Within WC, AgInI$_{4}$ in I$\bar{4}$ (pressure: 3 GPa) is found to have a theoretical direct gap E$_{g}$,dir of 1.227 eV.
MgP in I4/mmm was studied in r²SCAN, where its theoretical direct gap E$_{g}$,dir equals 0.657 eV.